First-principles data

compound, space group, case, functional, remark, result, experiment
ZrC53, F-43m, (111) surface, r2SCAN meta-GGA, may be polar, surface energy 1.80 J/m², -
Ge2MoO6, P21/c, (011) surface, r2SCAN+U, -, surface energy 1.15 J/m², -
Rb3TlCu2Nb2O2Te6, P21, -, r2SCAN meta-GGA, -, density 4.85 g/cm³; energy above competing phases 45 meV/atom; cohesive energy 3.83 eV/atom, -
CoNiSn3, P-3m1, (0001) surface, r2SCAN meta-GGA, -, adsorption energy of whole H2S in r2SCAN -0.14 eV, -
Sc2Sn3Br12, R3c, -, HSE06 hybrid DFT, -, theoretical band gap 3.55 eV, -
Sn3(SO4)2(SeO4)4, P-1, -, r2SCAN+rVV10, -, energy of formation -1.12 eV per atom, -
RaLa24As23, P4/nnc, -, r2SCAN+rVV10, -, net moment 0.00 μB per atom, -
PdPtCdSn, Cmcm, (111) surface plane, GGA-PBEsol, -, work function 4.47 eV, -
K3Ta(O2)4, I-42m, -, HSE06 hybrid DFT, -, theoretical least direct gap 5.62 eV, -
Ni13Pt11, P-3m1, (0001) surface plane, r2SCAN meta-GGA, "on the Ni3Pt side of (0001), O next to Ni, H to Pt", barrier to splitting adsorbed H2O in r2SCAN 0.35 eV; transition-state energy for splitting H2O in r2SCAN -0.21 eV; energy of H2O's fragments side by side in r2SCAN -1.62 eV, -
NbPt6V3Te3Se9S8, P3, -, r2SCAN meta-GGA, -, energy of formation -0.68 eV per atom, -
cristobalite-type BAsO4, -, -, HSE06 hybrid DFT, -, "least vertical distance from the electrons' band to the next, near its edge, in HSE06, up to 5 eV 2.88 eV", -
weberite-type La3TaO7, Cmcm, -, HSE06 hybrid DFT, -, theoretical band gap 5.21 eV, band gap 4.6 eV (orthorhombic weberite)
Yb6Nb13C18, R-3, -, r2SCAN meta-GGA, -, density 8.93 g/cm³; energy above competing phases 15 meV/atom; cohesive energy 6.84 eV/atom; states at Fermi level 0.32 per eV per atom, -
Lu16Ti15TeO56, R-3m, -, r2SCAN meta-GGA, -, energy of formation -3.50 eV per atom, -
ordered Ga0.5Al0.5Te, Cm, (10-1) surface plane, r2SCAN+rVV10, -, surface energy 0.34 J/m², -